crystal	space group	theory	ΔH_mix relative to InAl₃AsSb₃ (Pm) and InGa₃AsSb₃ (Pm) [meV/atom]
InAlGa2AsSb3	Pm	r²SCAN+D3(BJ)	2.021